| crystal | theory | result |
|---|---|---|
| surface-bound CH2CHC on silicon-terminated C54-TiSi2(111) | rev-vdW-DF2 | shortest bond from adsorbate C to surface Si 1.85 Å; shortest bond from adsorbate C to surface Ti 2.25 Å; longest C-C bond length within the adsorbate 1.48 Å; longest C-H bond length within the adsorbate 1.10 Å |
| CH3C(CH2)NH(ads) on NiSi(111) with Ni/Si termination | rev-vdW-DF2 | shortest bond from adsorbate C to surface Si 1.92 Å; shortest bond from adsorbate N to surface Si 1.75 Å; longest C-C bond length within the adsorbate 1.54 Å; C-N bond length within the adsorbate 1.47 Å |
| CNH(ads) on hex. MoSi2(10-11) (Si-term.) | rev-vdW-DF2 | shortest bond from adsorbate C to surface Si 1.84 Å; shortest bond from adsorbate C to surface Mo 2.23 Å; shortest bond from adsorbate N to surface Si 1.82 Å; shortest bond from adsorbate N to surface Mo 2.27 Å; C-N bond length within the adsorbate 1.40 Å; N-H bond length within the adsorbate 1.03 Å |